DFT results

We ran r2SCAN+rVV10 on La,F-codoped t-HfO2 (P42/nmc) with 12.5% La on the cation sublattice and 6.25% F on the anion sublattice (stress-free, one quasi-random Hf28La4O60F4 cell) (remark: the tetragonal cell is distorted, and is tetragonal only on average) and found that its mean bond length at F sites is 2.251 angstrom.